compound	space group	system	functional	remark	result
BaRhO6I (11-20) surface	P312	5.2 Å thick film	HSE06	-	calculated Eg (direct) 2.514 eV
Ba6PtAs2	P-1	Pd-for-Pt substitution (Pd_Pt), sublattice concentration 1/4	r2SCAN+rVV10	doubtful: it includes the strain energy of another functional's geometry	ΔE_sub 0.76 eV
Y2Pt4InGa	P-3m1	(10-10) surface, 7.7 Å film	v2-sregTM	doubtful	density of states within about 0.2 eV of the Fermi energy 0.466 states/eV per atom
Ba2IrO6 (110) surface	Fm-3m	8.6 Å thick film	v2-sregTM	-	density of states within about 0.2 eV of the Fermi energy 0.786 states/eV per atom
Sc2Ru3Co	R-3m	neutral Co vacancy, 24-atom cell	r2SCAN	-	mean outward relaxation of the nearest neighbours around the defect -0.034 Å; maximum host-atom displacement Δr_max 0.036 Å
Ca3La4	-	(101)-oriented film, thickness ≈ 11 Å, indexed as {771} in the underlying cubic cell	BLYP	-	density of states within about 0.2 eV of the Fermi energy 1.406 states/eV per atom
SrLaCoH6	F-43m	-	PBEsol	-	net magnetization 0.06 μ_B/atom
ScInGaN3	P-3m1	-	HSE06	-	calculated largest eigenvalue gap in the neighborhood of the Fermi level 2.767 eV; calculated E_LUMO − E_HOMO 2.767 eV
Co4PdAl5	P4/mmm	(101) surface, 8.3 Å film	PBEsol	-	calculated bandgap 0.00 eV
In3GaAl2As6	Cm	neutral Al-on-In antisite (site 1 of 3), 36-atom cell	r2SCAN	-	mean outward relaxation of the nearest neighbours around the defect -0.141 Å; maximum host-atom displacement Δr_max 0.148 Å
FeRhCo2 (100) surface	I-4m2	5.4 Å thick film	HSE06	doubtful: it includes the strain energy of another functional's geometry	surface energy 1.94 J m⁻²
V3Al	Fm-3m	neutral vanadium-on-Al antisite defect, 32-atom simulation cell, V-rich chemical potentials	SCAN+rVV10	doubtful: it includes the strain energy of another functional's geometry	formation energy E_f -0.58 eV